Computed values

crystal  space group  theory  mean atomic volume [A^3/atom]
Nb3V3GaGe  R3  PET-OMAD-S (machine-learned potential)  14.9